Computed values

Task: estimate the DFT-r2SCAN result for a neutral Ba vacancy in Ba2AgO6I [R-3] (40-atom cell, from the pure elements).
Answer: formation energy 9.17 eV

Task: estimate the DFT-HSE06 result for a (010) thin film of ScAu5 (thickness ~8 Å, Pt replacing the outermost Au atoms) (remark: doubtful).
Answer: work function 4.88 eV

Task: estimate the HISS result for the (110) surface of tetragonal HfTiTaPd [P4mm] (film thickness 11.4 Å).
Answer: work function 4.10 eV

Task: estimate the PBEsol+D3(BJ) result for the (100) surface of tetragonal AuAsO4 [I-4] (film thickness 12.1 Å) (remark: doubtful: it includes the strain energy of another functional's geometry).
Answer: surface energy 0.48 J/m2

Q: What does TASK give for hexagonal Ta2CN [P-6m2]?
A: The density of states within about 0.4 eV of the Fermi level is 0.477 states/eV per atom.

Q: What does DFT-HSE06 give for the (10-10) surface of hexagonal Sc3Pd2In3 [P-62m] (film thickness 12.8 Å)?
A: The density of states within about 0.2 eV of the Fermi level is 0.595 states/eV per atom.

Task: estimate the MS-B86bl result for a neutral francium vacancy in tetragonal FrRb3Se2 [P-4m2] (24-atom simulation cell).
Answer: calculated widest gap near the Fermi level 2.252 eV and calculated gap between filled and empty levels 0.000 eV

Task: estimate the DFT (LDA) result for the (11-20) surface of RbScGeBr6 [P312] (14.0 Å film).
Answer: electron affinity 4.03 eV